First-principles data

1. zincblende InBi, (110) face, 14.2 Å film: GGA-PBEsol (remark: doubtful) density of states N(E) averaged over approximately EF ± 0.2 eV 0.042 states/eV per atom
2. Ti3WCN (space group Imm2), (010) face, 4.3 Å film: GGA-PBE density of states N(E) averaged over approximately EF ± 0.2 eV 0.770 states/eV per atom
3. rutile VO2 (space group P42/mnm), (100) surface, 6.8 Å film: GGA-PBEsol density of states N(E) averaged over approximately EF ± 0.2 eV 0.396 states/eV per atom
4. Pt (space group Fm-3m): r²SCAN density of states N(E) averaged over approximately EF ± 0.2 eV 1.818 states/eV per atom, average band velocity magnitude at EF 4.182 10⁵ m/s
5. PdTiMoS6 (space group Cm), sheet, 1 layer: GGA-PBE density of states N(E) averaged over approximately EF ± 0.2 eV 0.232 states/eV per atom
6. HfZrCN (space group Pmn21), (100) face, 8.1 Å film: r²SCAN+D3(BJ) density of states N(E) averaged over approximately EF ± 0.2 eV 0.434 states/eV per atom
7. HfZrSi4 (space group Pmma), (100) face, 7.3 Å film: GGA-PBE density of states N(E) averaged over approximately EF ± 0.2 eV 0.412 states/eV per atom
8. AgAl3, thin film exposing the (100) face, about 10 Å thick ({111} on the underlying cubic axes), with In for the outermost Al: GGA-PBE (remark: doubtful) density of states N(E) averaged over approximately EF ± 0.2 eV 0.414 states/eV per atom
9. AuAg3 (space group R-3m), (11-20) face, 4.3 Å film: GGA-PBEsol (remark: doubtful) density of states N(E) averaged over approximately EF ± 0.2 eV 0.277 states/eV per atom
10. RhCo, thin film exposing the (100) face, about 8 Å thick ({0001} on the underlying hexagonal axes), with Al for the outermost Co: GGA-PBE density of states N(E) averaged over approximately EF ± 0.2 eV 1.092 states/eV per atom, spin polarization near the Fermi level -26.29 %, largest local spin magnetic moment μ_spin 1.708 μ_B
11. NiCuAl2 (space group Imm2), (100) face, 4.1 Å film: GGA-PBEsol (remark: doubtful) density of states N(E) averaged over approximately EF ± 0.2 eV 0.634 states/eV per atom
12. Zr, thin film exposing the (111) face, about 10 Å thick, with Ta for the outermost Zr: WC density of states N(E) averaged over approximately EF ± 0.2 eV 1.751 states/eV per atom
13. NbW4 (space group Fmmm), (010) surface, 6.7 Å film: GGA-PBEsol density of states N(E) averaged over approximately EF ± 0.2 eV 0.885 states/eV per atom
14. HfSeTe (space group P3m1), atomically thin sheet, 1 layer: LDA (VWN) density of states N(E) averaged over approximately EF ± 0.2 eV 0.238 states/eV per atom
15. α-Bi, (11-20) face, 18.1 Å film: GGA-PBEsol density of states N(E) averaged over approximately EF ± 0.2 eV 0.395 states/eV per atom
16. InPb4Te5 (space group I4/mmm): GGA-PBE density of states N(E) averaged over approximately EF ± 0.2 eV 0.160 states/eV per atom
17. Y2AlSi2 (space group Immm): r²SCAN density of states N(E) averaged over approximately EF ± 0.2 eV 0.440 states/eV per atom
18. BaSrRh4Ge4 (space group C2/m), (010) surface, 8.4 Å film: GGA-PBE density of states N(E) averaged over approximately EF ± 0.2 eV 0.528 states/eV per atom
19. MgAg3 (space group I4/mmm), (100) face, 4.1 Å film: revPBE+D3(BJ) density of states N(E) averaged over approximately EF ± 0.2 eV 0.374 states/eV per atom
20. FePd (space group R-3m), (11-20) face, 9.3 Å film: optB88-vdW density of states N(E) averaged over approximately EF ± 0.2 eV 0.874 states/eV per atom, spin polarization near the Fermi level -66.32 %, largest local spin magnetic moment μ_spin 2.978 μ_B
21. Au3Li (space group Pm-3m), (111) face, 4.6 Å film: GGA-PBEsol (remark: doubtful) density of states N(E) averaged over approximately EF ± 0.2 eV 0.259 states/eV per atom
22. Ta2C (space group R-3m): r²SCAN+SOC density of states N(E) averaged over approximately EF ± 0.2 eV 0.462 states/eV per atom, average band velocity magnitude at EF 3.566 10⁵ m/s
23. TiCuSb (space group P63/mmc), (11-20) face, 9.0 Å film: WC density of states N(E) averaged over approximately EF ± 0.2 eV 1.086 states/eV per atom
24. CoCu3 (space group C2/c), (001) face, 5.3 Å film: GGA-PBE density of states N(E) averaged over approximately EF ± 0.2 eV 0.888 states/eV per atom, spin polarization near the Fermi level -69.65 %, largest local spin magnetic moment μ_spin 1.706 μ_B